Simulation summary

| Crystal | Case | Method | Remark | Desorption energy of the volatile etch product [eV] |
|---|---|---|---|---|
| (01-12) surface of α-AlF3 at its hexacoordinate site | reaction Al(SCH3)2* + F* → Al vacancy + AlF(SCH3)2(g) at a top Al atom (originally bonded to 6 F), lateral cell area of 1.92 nm² | r²SCAN+rVV10 | not checked against measurements | 5.74 |